DFT results

r2SCAN gives monoclinic H2CdO2 (under biaxial strain of +2% in the (001) plane) a total (electronic + ionic) dielectric constant of 7.4. r²SCAN+D3(BJ)-ATM gives Bi2 Ca1 O6 Ti1 (R3) a total (electronic + ionic) dielectric constant of 36.0. r2SCAN predicts that tetragonal zirconium(IV) oxide (sheared by +3% between the [100] and [001] axes) has a total (electronic + ionic) dielectric constant of 50.4. When unstrained ZrO2 (tetragonal, P42/nmc) is measured, the static permittivity is 26 (ceramic, 298 K, at 100 kHz). r2SCAN predicts that ordered Cs0.25K0.25Rb0.5MgP (I4mm) (under biaxial strain of -1% in the (100) plane) has a total (electronic + ionic) dielectric constant of 10.2. PBEsol predicts that BaCa3O4 (Cmmm) has a total (electronic + ionic) dielectric constant of 42.7. r2SCAN gives ordered Ba0.25Sr0.75S0.25Se0.75 (Pmmm) a total (electronic + ionic) dielectric constant of 11.5. PBEsol gives Hf2 O8 Pb1 Zr1 (I-4) a total (electronic + ionic) dielectric constant of 79.3. SG4 gives ordered ZnSe0.5Te0.5 (P3m1) (remark: doubtful) a total (electronic + ionic) dielectric constant of 11.0. PBEsol predicts that ordered ScAl0.75Ga0.25O3 (P-1) has a total (electronic + ionic) dielectric constant of 20.3. r2SCAN gives Mg4TaNbN6 (Cm) (at 5 GPa) a total (electronic + ionic) dielectric constant of 30.9. r2SCAN predicts that AgSnGaF6 (P3) (+3% biaxial strain in the (0001) plane) has a total (electronic + ionic) dielectric constant of 29.6. r2SCAN predicts that H1 K3 O4 Se1 (P-43m) has a total (electronic + ionic) dielectric constant of 5.5.